DFT results

At the rev-vdW-DF2 level, fluorine diffusion toward the stepped Rh(211) surface from below (initial state: most stable site 2.15–4.3 Å deep, final state: most stable subsurface site down to 2.15 Å, moving atom: the most weakly adsorbed of 4 F per cell (5.6 nm⁻²), others remain adsorbed) (remark: not checked against measurements; the saddle leads to a state with a displaced host atom; not the effective barrier, as the route passes a lower minimum that would trap the atom) shows an energy of the saddle point relative to the starting site (without zero-point energy) of 0.29 eV. According to r2SCAN+rVV10//rev-vdW-DF2, solid Co(C12H15Si)(cod) (C12H15Si has SMILES C[Si](C)(C)[c-]1ccc2ccccc21) (molecular solid, Pbca (No. 61), 8 formula units per unit cell) (remark: the same calculation in rev-vdW-DF2 missed its lab check on differences between like compounds) has a static sublimation energy (no vibrations) of 127.3 kJ/mol and a sublimation enthalpy at 298 K (estimated as the static energy minus 2RT) of 122.3 kJ/mol. At the r²SCAN level, a Ga atom (bonded to 4 O; 3.97 Å from the defect) at interstitial H (charge -1; as a hydroxyl; nearest metals Ga at 2.4 Å, Ga at 2.5 Å, Zn at 2.8 Å, Ga at 2.9 Å and Ga at 3.0 Å) in a-GaZnO (Ga:Zn = 5:1) (remark: such values missed their lab check; a learned potential made the glass; metals trap two of the electrons; includes a lasting rearrangement of the glass; the sign means little, as η is near 1) shows a quadrupole coupling C_Q of ⁷¹Ga of -8.1 MHz and a field-gradient asymmetry η of 0.97. At the DD-PBE0 on HSE06 geometries level, a pair made of Hf incorporated on the Y sublattice and an O monovacancy (HfY–VO) in cubic yttria (charge 0, spin 1/2, on the Y site with 6 O at a mean 2.28 Å, about C1 symmetry, nucleus: O with 4 Y at 2.22 to 2.29 Å, 4.28 Å from the atom with the most spin) shows an isotropic ¹⁷O hyperfine coupling a of -14.0 MHz, an axial ¹⁷O hyperfine coupling b (A∥ = a + 2b) of -2.91 MHz, a quadrupole coupling eQVzz/h of ¹⁷O of -0.82 MHz and a net spin on the atom (in its Voronoi cell) of 0.054 electrons. According to r2SCAN on r2SCAN+rVV10 geometries, a C atom (bonded to 3 H and N; one of 6 alike) of intact adsorbed In(NMe2)3 on OH-terminated amorphous InGaZnO4 (6.9 OH nm⁻²) (coverage 0.86 × 10¹⁴ cm⁻²) (remark: one small patch, and a learned potential made the glass; the surface is metastable, as it has a lower form) has a Bader charge of C (ground state) of 0.31 e, a Bader charge of C (with the core hole, counting its charge) of -0.78 e, an adsorbate's gain of Bader electrons with the core hole (which overstates the charge transfer) of 0.15 and a range of the initial-state C 1s shifts over the like atoms (highest less lowest) of 0.50 eV. At the HSE level, a pair made of Mg incorporated on the Si sublattice and Si on the N site (MgSi–SiN) in β-silicon nitride (charge -2, spin 1/2, on the N site with 3 Si at a mean 1.74 Å, about Cs symmetry, nucleus: N with 2 Si at 1.65 to 1.66 Å and 1 Mg at 1.95 Å, 2.8 Å from the atom with the most spin, mean of 2 alike) shows a net p spin on the atom (in its PAW sphere) of 0.032 electrons. According to optB88-vdW on rev-vdW-DF2 geometries, an ordered monolayer of the phosphonic acid C6H7O3P (R-PO(OH)2 → RPO3H* + H*, R = phenyl, H* on a surface anion) on clean β-Ga2O3(010) slab (remark: not checked against measurements; the uncoated surface has a lower, rebuilt form; a small difference, which magnifies errors; at one density or more, protons moved, so the layer isn't quite the equation's product; at one density or more, includes a rearrangement of the surface) has a reaction energy per added molecule (on going from 1.46 to 2.91 per nm², negative if favourable) of -3.9 eV and a reaction energy per added molecule (on going from 2.91 to 4.37 per nm², negative if favourable) of -2.5 eV. At the harmonic transition-state theory on RPBE//rev-vdW-DF2 level, TaBr5* → TaBr4* + Br* on H-precovered, Al-terminated Al3Ta(110) (17.2 H/nm²) (lateral cell area: 1.4 nm²) (remark: the saddle has no imaginary mode on a rigid slab; the surface itself rearranges; the layer rearranges into a higher form than its reference, and a lower one may exist; the search may have missed a lower arrangement of the layer; may include a further rebuilding of the surface; any barrier to entering the layer is left out; the saddle is mainly another motion than the bond's breaking; may be too fast, as any rise to the separated fragments isn't counted) shows a log10 of the reaction probability per collision from the gas (300 °C, if the layer doesn't block it) of -8.1. According to HSE06 ΔSCF, a Zr atom (bonded to 6 O at 1.99 to 2.61 Å and 1 Cl at 3.13 Å; bonded to the added Cl; 1.5 Å into the orthorhombic Hf0.5Zr0.5O2 from the interface) at an O vacancy with added Cl (charge +3; 0.5 Å into the amorphous SiO2 from the interface) in a stack of o-phase Hf0.5Zr0.5O2(100) on an amorphous SiO2 layer (remark: atoms' shifts narrowly missed their lab check; one small model of the interface; the alloy is an ordered stand-in) has a core-level Zr 3d binding-energy shift (relative to the mean line inside the orthorhombic Hf0.5Zr0.5O2 without the defect) of 1.06 eV. According to ωB97M-V//ωB97X-D3(BJ), the gas-phase oxidative addition Ru(CH2CHCH2)2 + CH3OH → RuH(CH2CHCH2)2(CH3O) (remark: this method missed its lab check on transition metals' reaction enthalpies) has a reaction enthalpy at 298 K of -36.2 kJ/mol, a Gibbs energy of reaction at 100 °C and 1 bar of 28.4 kJ/mol, a Gibbs energy of reaction at 200 °C and 1 bar of 46.1 kJ/mol, a Gibbs energy of reaction at 300 °C and 1 bar of 63.6 kJ/mol and a Gibbs energy of reaction at 400 °C and 1 bar of 81.0 kJ/mol. According to rev-vdW-DF2, an ordered monolayer of the phosphonic acid C7H9O3P (R-PO(OH)2 → RPO3H* + H*, R = benzyl, H* on a surface anion) on bare (10-10)-oriented AlN surface (Γ = 2.59 molecules nm⁻², 2/cell) (remark: not checked against measurements; protons moved, so the layer isn't quite the equation's product) has a reaction energy per molecule (from the uncoated surface and the gas, negative if favourable) of -7.00 eV and a reaction energy per area (from the uncoated surface and the gas, negative if favourable) of -18.1 eV/nm². At the r²SCAN level, a pair made of Sr incorporated on the Hf sublattice and an O monovacancy (SrHf–VO) in monoclinic hafnia [P21/c] (O site in a shell of 3 Hf, mean radius 2.08 Å, charge states +1 and 0 with net moments of 1 μB and 0 μB respectively) (remark: one charge is never the lowest (negative U); one charge would lose its carrier to a band; the host also self-traps holes; from an extrapolated curve; such barriers missed their lab check, and real ones can be far lower) shows a classical capture barrier from the configuration-coordinate curves (hole capture at charge 0) of 0.23 eV and a Marcus capture barrier (hole capture at charge 0) of 0.27 eV. According to harmonic transition-state theory on r2SCAN+rVV10//rev-vdW-DF2, the reaction MoCp(CO)2(NO)* + O* → Mo(CO)2(NO)* + cyclo[CH(O)CHCHCHCH]* on Mo(110) precovered with 11.4 O per nm² (lateral cell area: 1.75 nm²) (remark: the same calculation in rev-vdW-DF2 missed its lab check on clean surfaces' barriers; the layer rearranges into a higher form than its reference, and a lower one may exist; the layer rearranges into a lower form than its reference; the layer has a lower arrangement that the search missed; the path's real top is probably higher; only an estimate, as no saddle converged; may be too fast, as any rise to the separated fragments isn't counted) has a log10 of the forward rate constant in s⁻¹ (200 °C, per site at unit coverages) of -33.3, a log10 of the forward rate constant in s⁻¹ (300 °C, per site at unit coverages) of -25.0 and a log10 of the forward rate constant in s⁻¹ (400 °C, per site at unit coverages) of -19.2. At the transition-state theory on RPBE with r2SCAN+rVV10's prefactor level, a single Ti adatom at a type-A step edge (square microfacet) of Al(111) (remark: the same calculation in r2SCAN+rVV10 missed its lab check on barriers; the adatom is metastable, as it's lower once it enters or rearranges the surface) shows a rate per path of hopping on the terrace (25 °C) of 1.6e+10 s⁻¹ and a rate per path of hopping on the terrace (100 °C) of 4.7e+10 s⁻¹. According to TASK on r2SCAN geometries, AlSb (F-43m) with Mg on 1.56% of the Al sites (2.7×10²⁰ cm⁻³) (periodic array of neutral dopants, at the undoped r2SCAN+rVV10 lattice, no spin-orbit coupling) (remark: not checked against measurements) has a Fermi level below the valence band edge of 0.108 eV and a Fermi level below the conduction band edge of 2.167 eV. At the r²SCAN level, Ag incorporated on the Zn sublattice (AgZn) in zinc(II) oxide (lowest formation energy configuration for each q) (remark: a doubtful electronic state; not checked against measurements) shows a lowest principal value of the elastic dipole (positive if it expands the crystal) (charge +1, Fermi level at the valence band top) of 6.1 eV, a middle principal value of the elastic dipole (positive if it expands the crystal) (charge +1, Fermi level at the valence band top) of 6.1 eV and a highest principal value of the elastic dipole (positive if it expands the crystal) (charge +1, Fermi level at the valence band top) of 7.5 eV.